Computed values

Calculations on tris(tert-butoxy)(hydroxy)silane adsorbed on a full inhibitor layer of (dimethylamino)trimethylsilane (bound by SiMe3(NMe2) + H* → SiC3H9* + C2H7N; 0.7 per nm²) on methyl-functionalized amorphous SiO2 (model of SiOCH) with 2.8 Si-CH3/nm² and 1.4 OH/nm² (supercell area of 1.45 nm²) with r2SCAN+rVV10 (remark: one patch of a glass that a learned potential made; the slab may have a lower form) yield a minimum H(molecule)–O(surface) distance of 1.94 angstrom, a height of the precursor Si atom above the topmost heavy atom of the undisturbed layer of -0.2 angstrom and a net Bader charge on the adsorbed molecule of -0.01 e.

Calculations on H2 adsorbed on TiN(111), with a full layer of O in the places of the next N, and H on one O in three, carrying the product of O-H* + Ru(tmm)(CO)3 → O-Ru(CO)3(tmm·H)* (supercell area of 0.93 nm²) with r2SCAN+rVV10 (remark: the precursor's own reaction is doubtful; the reference surface relaxed to a lower form) yield a minimum H(molecule)–O(surface) distance of 2.43 angstrom and a net Bader charge on the adsorbed molecule of 0.00 e.